When Tl$_{2}$FePdCl$_{6}$ in I4/mmm, No. 139 is calculated with r²SCAN+U+rVV10, the total magnetic moment per atom is 0.00 μB/atom. When LiInO$_{2}$ in I4$_{1}$/amd, No. 141 is calculated with PBE0, the total magnetic moment per atom is 0.00 μB/atom. When RbLi2YF6 in P2/c is calculated with DFT-r2SCAN, the total magnetic moment per atom is 0.00 μB/atom. When IrNbO6Sr2 in No. 12 is calculated with DFT-r2SCAN, the total magnetic moment per atom is 0.00 μB/atom. When SrSnS3 in Pnma is calculated with r²SCAN+rVV10, the total magnetic moment per atom is 0.00 μB/atom. When Sr$_{3}$CaMn$_{2}$O$_{8}$ in P4mm, No. 99 is calculated with r²SCAN+U, the total magnetic moment per atom is 0.00 μB/atom. When Na$_{5}$Ti$_{2}$Sb$_{4}$ in C2, No. 5 is calculated with DFT-r2SCAN, the total magnetic moment per atom is 0.00 μB/atom. When GeSeS in Pmm2, No. 25 is calculated with r²SCAN+rVV10, the total magnetic moment per atom is 0.00 μB/atom. When Sr$_{2}$BeP$_{2}$ in Cmc2$_{1}$, No. 36 is calculated with DFT-HSE06, the total magnetic moment per atom is 0.00 μB/atom. When ZrMn$_{6}$Sn$_{2}$Ge$_{2}$As$_{2}$ in P6/mmm, No. 191 is calculated with DFT-r2SCAN, the total magnetic moment per atom is 0.00 μB/atom. We ran r²SCAN+rVV10 on K$_{4}$Sn in Im-3m, No. 229 and found that its total magnetic moment per atom is 0.00 μB/atom. We ran DFT-PBE on Eu2O2I in I4/mmm and found that its total magnetic moment per atom is 2.60 μB/atom. We ran r²SCAN+rVV10 on RbMoS$_{2}$ in P-1, No. 2 and found that its total magnetic moment per atom is 0.00 μB/atom. We ran DFT-r2SCAN on Li2SnGe2O7 in C2/c and found that its total magnetic moment per atom is 0.00 μB/atom. We ran DFT-r2SCAN on AlF$_{3}$ in I4/mcm, No. 140 and found that its total magnetic moment per atom is 0.00 μB/atom. We ran DFT-r2SCAN on BaSrCuNbO$_{6}$ in F-43m, No. 216 and found that its total magnetic moment per atom is 0.00 μB/atom.